{"formula": "TiN(111), with a full layer of O in the places of the next N, and H on one O in three", "case": "reaction Ru(tmm)(CO)3 → Ru(tmm)(CO)2* + CO (Ru(tmm)(CO)3 = tricarbonyl(trimethylenemethane)ruthenium) at a full inhibitor layer of 3-hexyne (bound by hexyne + H* → C6H11*; 3.1 per nm²), less one molecule per cell,, 1.62 nm² cell", "xc": "optB88-vdW//r²SCAN+rVV10", "remark": "not checked against measurements; a spectator ligand has slipped on or left its metal", "ΔE, separated reactants → separated products [eV]": 2.44}
{"formula": "bare W(110)", "case": "reaction Hf(NMe2)4 → Hf(NMe2)3* + NMe2* (Hf(NMe2)4 = tetrakis(dimethylamido)hafnium) at a full inhibitor layer of butanethiol (bound by BuSH → C4H9S* + ½ H2; 6.1 per nm²), 1.48 nm² cell, gas at 10 Pa", "xc": "transition-state theory on r²SCAN+rVV10", "remark": "not checked against measurements; from a constrained structure, not a true saddle; the final products' energy is unknown; with estimated vibrations", "base-10 logarithm of the per-site net rate in s⁻¹ at 150 °C, assuming no competing reactions": -106.4, "base-10 logarithm of the per-site net rate in s⁻¹ at 250 °C, assuming no competing reactions": -87.4, "base-10 logarithm of the per-site net rate in s⁻¹ at 350 °C, assuming no competing reactions": -74.5}
{"formula": "amorphous SiO2 with 4.1 OH per nm²", "case": "reaction AlHMe2 → AlC2H6* + H* (AlHMe2 = hydridodimethylaluminium) at a full inhibitor layer of (dimethylamino)trimethylsilane (bound by SiMe3(NMe2) + H* → SiC3H9* + C2H7N; 2.8 per nm²), less one molecule per cell,, 1.45 nm² cell", "xc": "r²SCAN+rVV10", "remark": "one patch of a glass that a learned potential made; the slab has a lower form", "Bader charge of the reacting Si atom at the transition state [e]": 3.23, "Bader charge of the reacting O atom at the transition state [e]": -1.60, "Bader charge of the reacting Al atom at the transition state [e]": 2.44, "Bader charge of the reacting H atom at the transition state [e]": -0.71}
{"formula": "pristine Ru(10-10)", "case": "MoOCl4 adsorbed, 0.92 nm² cell", "xc": "transition-state theory on optB88-vdW//r²SCAN+rVV10", "remark": "not checked against measurements; a bond of the adsorbed molecule is much longer than in the gas; its electronic state is in doubt; r2SCAN+rVV10's magnetism here may be an artefact", "Arrhenius activation energy of molecular desorption at 250 °C [eV]": 5.63, "lg(k_des/s⁻¹), molecular desorption, T = 150 °C": -49.0, "lg(k_des/s⁻¹), molecular desorption, T = 250 °C": -36.1, "lg(k_des/s⁻¹), molecular desorption, T = 350 °C": -27.4, "lg(k_des/s⁻¹), molecular desorption, T = 450 °C": -21.2}
{"formula": "a-HfO2 (F coverage: 6.7 nm⁻²)", "case": "reaction MoOCl4 → MoOCl3* + Cl* (with one of the surface's O pulled off it and onto the Mo in the product's settled form), 1.19 nm² cell", "xc": "rev-vdW-DF2//r²SCAN+rVV10", "remark": "r2SCAN+rVV10 missed its lab check on barriers; a lower path may exist; an unconfirmed saddle; one patch of a glass that a learned potential made; the slab has a lower form", "ΔE‡ (from the adsorbed state) [eV]": 0.95, "apparent barrier (transition state vs. separated reactants) [eV]": -0.34}
{"formula": "Si(100)-(2×1):OH,H (one pair per dimer, OH confined to one side of the dimer row)", "case": "tetrakis(dimethylamido)hafnium adsorbed on a full inhibitor layer of (dimethylamino)trimethylsilane (bound by SiMe3(NMe2) + H* → SiC3H9* + C2H7N; 3.4 per nm²), 1.18 nm² cell, gas at 10 Pa", "xc": "transition-state theory on optB88-vdW//r²SCAN+rVV10", "remark": "not checked against measurements; with estimated vibrations", "log10(θ) at adsorption-desorption equilibrium for the intact molecule, 250 °C, reactions ignored": -8.4}
{"formula": "Ru(0001), with a full layer of H in fcc hollows versus amorphous SiO2 with 4.1 OH per nm²", "case": "initial uptake of bis(cyclopentadienyl)ruthenium with no inhibitor, precursor at 10 Pa", "xc": "transition-state theory on r²SCAN+rVV10 (no better than guessing on published processes)", "remark": "this method missed its lab check on sticking probabilities; first steps on ideal surfaces, not a film's selectivity; one patch of a glass that a learned potential made; the slab has a lower form; this approach missed its lab check on selectivity; uptake on H-covered Ru may be too high", "base-10 logarithm of the uptake rate on H-precovered Ru divided by that on SiO2 at 150 °C": 5.6, "base-10 logarithm of the uptake rate on H-precovered Ru divided by that on SiO2 at 250 °C": 3.7, "base-10 logarithm of the uptake rate on H-precovered Ru divided by that on SiO2 at 350 °C": 2.5}
{"formula": "amorphous WO3 with 4.1 OH per nm² (a model of tungsten's native oxide), carrying the product of O-H* + Ru(cymene)(chd) → O-Ru(chd)(cymene·H)*", "case": "reaction Ru(chd)(cymene·H)* + H2 → RuH(chd)* + cymene·H2 (with further changes of bonds), 1.46 nm² cell", "xc": "HSE06-D3(BJ)//r²SCAN+rVV10", "remark": "not checked against measurements; a lower path may exist; one patch of a glass that a learned potential made", "ΔE‡ (from the adsorbed state) [eV]": 1.04, "apparent barrier (transition state vs. separated reactants) [eV]": 0.96}
{"formula": "pristine Cu(111)", "case": "reaction Ru(tmm)(CO)3 → Ru(tmm)(CO)2* + CO* (Ru(tmm)(CO)3 = tricarbonyl(trimethylenemethane)ruthenium) at a full inhibitor layer of 1,2,4-triazole (bound by triazole → C2H2N3* + ½ H2; 5.4 per nm²), less one molecule per cell,, 1.48 nm² cell", "xc": "rev-vdW-DF2//r²SCAN+rVV10", "remark": "not checked against measurements; a spectator ligand has slipped on or left its metal; from a constrained structure, not a true saddle; the inhibitors move aside, over an unknown barrier", "apparent barrier (transition state vs. separated reactants) [eV]": 1.46, "ΔE‡ (from the adsorbed state) [eV]": 1.89, "transition-state energy difference between the inhibited and uninhibited surfaces (inhibited − uninhibited, each at its best site) [eV]": 1.50}
{"formula": "hydroxylated wurtzite ZnO(0001), with 5.6 bridging OH per nm²", "case": "MoO2Cl2 adsorbed on a full inhibitor layer of butanethiol (bound by BuSH + OH* → C4H9S* + H2O; 5.5 per nm²), less one molecule per cell,, 1.44 nm² cell", "xc": "HSE06-D3(BJ)//r²SCAN+rVV10", "remark": "not checked against measurements; it binds more strongly between the inhibitors; the polar slab has an unscreened field", "molecular adsorption energy (negative if bound) [eV]": -0.47}
{"formula": "amorphous InGaZnO4 with 6.9 OH per 100 Å² of surface", "case": "reaction O-H* + HfCp(NMe2)3 → O-Hf(NMe2)3* + CpH (HfCp(NMe2)3 = (cyclopentadienyl)tris(dimethylamido)hafnium), 1.16 nm² cell", "xc": "r²SCAN+rVV10", "remark": "crowded by its periodic images; one patch of a glass that a learned potential made; the slab has a lower form", "d_TS(H–C) of the bond formed in the reaction [angstrom]": 1.37, "d_TS(Hf–O) of the bond formed in the reaction [angstrom]": 2.44, "d_TS(O–H) of the bond cleaved in the reaction [angstrom]": 1.29, "smallest of the 5 scissile hafnium–carbon bond distances at the transition state [angstrom]": 2.78, "longest of the 5 scissile Hf–C bond lengths in the TS geometry [angstrom]": 4.08, "lower bound on ν_imag of the transition state [cm⁻¹]": 1059}
{"formula": "Si0.5Ge0.5(100) with Si-OH and Ge-H on every dimer, zigzagging between the two sides of the row", "case": "reaction O-H* + MoO2Cl2 → O-MoO2Cl* + HCl, 1.22 nm² cell, gas at 10 Pa", "xc": "transition-state theory on HSE06-D3(BJ)//r²SCAN+rVV10", "remark": "r2SCAN+rVV10 missed its lab check on sticking probabilities; a lower, reacted state exists; one random arrangement of the alloy", "base-10 logarithm of the per-site net rate in s⁻¹ at 150 °C, assuming no competing reactions": 3.6, "base-10 logarithm of the per-site net rate in s⁻¹ at 250 °C, assuming no competing reactions": 2.8, "base-10 logarithm of the per-site net rate in s⁻¹ at 350 °C, assuming no competing reactions": 2.2, "base-10 logarithm of the per-site net rate in s⁻¹ at 450 °C, assuming no competing reactions": 1.8}